With r²SCAN, we obtain for Na3Y(PO4)2 (space group C2/m) an EFG Vzz (Y) of -5.89 ×10²¹ V/m², a ηQ(Y) of 0.53, an EFG Vzz (P) of -1.99 ×10²¹ V/m² and a ηQ(P) of 0.33. Calculations on Ta6MnSn2 (space group P-62m) with r²SCAN yield an EFG Vzz (Mn) of 4.68 ×10²¹ V/m², a ηQ(Mn) of 0.00, a modulus of the manganese nuclear quadrupole coupling e²Qq/h of 37.3 MHz, a highest Mn NQR frequency of 11.2 MHz, an EFG Vzz (Sn) of 10.1 ×10²¹ V/m² and a ηQ(Sn) of 0.00. Calculations on C3H11AlOSi (space group C2/c) with r2SCAN+rVV10 yield an EFG Vzz (Al) of -3.46 ×10²¹ V/m², a ηQ(Al) of 0.65, a modulus of the aluminum nuclear quadrupole coupling e²Qq/h of 12.3 MHz, a highest Al NQR frequency of 3.44 MHz, an EFG Vzz (Si) of 5.76 ×10²¹ V/m² and a ηQ(Si) of 0.09. Calculations on K2Zr2O5 (space group Pnna) with r²SCAN yield an EFG Vzz (K) of -4.52 ×10²¹ V/m², a ηQ(K) of 0.04, a modulus of the potassium nuclear quadrupole coupling e²Qq/h of 6.59 MHz, a highest K NQR frequency of 3.29 MHz, an EFG Vzz (Zr) of -4.62 ×10²¹ V/m² and a ηQ(Zr) of 0.42. Calculations on NbV5Ir2 (space group P-4m2) with r²SCAN yield an EFG Vzz (Nb) of 12.3 ×10²¹ V/m², a ηQ(Nb) of 0.00, a modulus of the niobium nuclear quadrupole coupling e²Qq/h of 94.9 MHz and a highest Nb NQR frequency of 15.8 MHz. Calculations on SrAl2Sn2 (space group I4/mmm) with r²SCAN yield an EFG Vzz (Sr) of 0.90 ×10²¹ V/m², a ηQ(Sr) of 0.00, a modulus of the strontium nuclear quadrupole coupling e²Qq/h of 6.62 MHz, a highest Sr NQR frequency of 1.10 MHz, an EFG Vzz (Al) of 0.07 ×10²¹ V/m² and a ηQ(Al) of 0.00. With r²SCAN, we obtain for CaLaNi6Pd2B2 (space group P6/mmm) an EFG Vzz (Pd) of -5.35 ×10²¹ V/m², a ηQ(Pd) of 0.00, a modulus of the palladium nuclear quadrupole coupling e²Qq/h of 85.4 MHz, a highest Pd NQR frequency of 25.6 MHz, an EFG Vzz (B) of -0.48 ×10²¹ V/m² and a ηQ(B) of 0.00. Calculations on La6CmO12 (space group R-3) with r²SCAN yield an EFG Vzz (La) of -17.3 ×10²¹ V/m², a ηQ(La) of 0.64, a modulus of the lanthanum nuclear quadrupole coupling e²Qq/h of 86.2 MHz and a highest La NQR frequency of 17.7 MHz.